Calculated properties

ZrTe5 (Cmcm) by r²SCAN+D3(BJ) => formation energy per atom -0.6 eV atom⁻¹
Cu2ZnSnS2Se2 (P1), P1 order with 50% unlike pairs by PET-OMat-S (machine-learned potential) => formation energy per atom -0.4 eV atom⁻¹
Mg3LiAg2 (P4/mmm) by r²SCAN+D3(BJ) (remark: doubtful: it includes the strain energy of another functional's geometry) => formation energy per atom -0.2 eV atom⁻¹
La4Pb2O (I4/mmm) by MACE-MPA-0 (machine-learned potential) => formation energy per atom -1.3 eV atom⁻¹
Zr2FeSi3 (P63/mmc) by PBEsol => formation energy per atom -0.8 eV atom⁻¹
BaCrSe3 (Pm-3m) by r²SCAN (remark: not the ground state) => formation energy per atom -1.2 eV atom⁻¹
TiSiO4 (Cmmm) by SCAN => formation energy per atom -3.1 eV atom⁻¹
CrRh4CuAl2 (P4/mmm) by LDA => formation energy per atom -0.5 eV atom⁻¹
Sr2HfZrP4 (P-1) by MACE-MPA-0 (machine-learned potential) => formation energy per atom -1.1 eV atom⁻¹
Ta4CoNi3Si4 (Pmm2) by r²SCAN+rVV10 => formation energy per atom -0.3 eV atom⁻¹
La2CdZnBi2O2 (P-4m2) by HSE06 => formation energy per atom -1.8 eV atom⁻¹
Cr2HgN (Pmmn) by r²SCAN (remark: doubtful: it includes the strain energy of another functional's geometry) => formation energy per atom -0.1 eV atom⁻¹